CdF6KZn (P312, No. 149) was studied in r²SCAN, where its principal component of the electric field gradient at the potassium site equals -0.63 ×10²¹ V/m², its η_Q(K) equals 0.00, its absolute value of the nuclear quadrupole coupling constant of potassium equals 0.926 MHz, its highest K NQR frequency equals 0.463 MHz, its principal component of the electric field gradient at the cadmium site equals 5.87 ×10²¹ V/m² and its η_Q(Cd) equals 0.00.
Zn3V2O8 (Cmce) was studied in r²SCAN, where its principal component of the electric field gradient at the vanadium site equals 0.97 ×10²¹ V/m², its η_Q(V) equals 0.86, its absolute value of the nuclear quadrupole coupling constant of vanadium equals 1.22 MHz and its highest V NQR frequency equals 0.240 MHz.